DFT results

Within r²SCAN, Mn at the Σ3 (112)[1-10] symmetric tilt grain boundary (coherent twin) in bcc Mo (substituting for Mo, 8.22 solute atoms per nm²) (remark: the solute changed the boundary's structure) is found to have a shortest Mn-Mo distance of 2.65 Å, a shortest Mn-Mn distance of 2.73 Å, a Bader charge of the Mn solute of 0.25 e, an expansion normal to the boundary, relative to the clean one of -0.10 Å and a magnetic moment of the Mn solute of 3.48 μB.